DFT results

tetragonal hafnium silicate [I4$_1$/amd], oxygen divacancy, charge 0, atom: O with 1 Si at 1.64 Å and 2 Hf at 2.11 to 2.20 Å, 2.4 Å from the defect / r2SCAN (remark: the vacancy's electrons may be shared out unevenly) / Bader charge of O (ground state): -1.49 e / change in the Bader charge of O (from the perfect crystal): -0.01 e
Ga dangling bond (backed by three As) with added F near the interface of Al2O3 on In0.5Ga0.5As(110), 1.1 Å inside In$_{0.5}$Ga$_{0.5}$As from interface 1, the top In$_{0.5}$Ga$_{0.5}$As (110) surface capped by Al$_2$O$_3$ / r2SCAN (remark: one site in one model; shallow levels aren't counted; a lower structure may be missing; the passivant also bonds to other atoms) / stable charge across the gap of In0.5Ga0.5As: 0.00 e
NiCl$_2$(10-14) facet, reaction NiBr* + Cl* → Ni vacancy + NiClBr(g) at a top Ni atom (originally bonded to 5 Cl), periodic surface cell, 1.44 nm² in area / r²SCAN+rVV10 (remark: not checked against measurements) / desorption energy of the etch product: 3.41 eV
monoclinic (P21/c) Hf0.5Zr0.5O2 with Gd on 6.25% of the cation sites and compensating vacancies on 1.56% of the O sites, clamped to the polar phase's (001) plane at -2% biaxial strain, in its own lowest orientation, one quasi-random Hf15Zr15Gd2O63 cell / PBEsol (remark: not checked against measurements) / energy relative to the polar Pca21 film: -25.5 meV per formula unit